Calculated properties

crystal & space group & theory & electronic dielectric constant \\
\hline
Ac$_2$CuSbSe$_5$ & Pnma & DFT (r2SCAN) & 11.21 \\